DFT results

* Ca1 Na2 Se2 (P-3m1): r2SCAN+rVV10 calculated Eg 3.02 eV